First-principles data

At the RPA, on RPBE's structures level, the (112) surface of IrCaP (#109) shows a hydrogen adsorption energy in the random phase approximation of -0.66 eV.
At the RPA, on RPBE's structures level, the (001) surface of Ru2BaB2 (#139) (sites: 1) shows a hydrogen adsorption energy in the random phase approximation of -0.11 eV.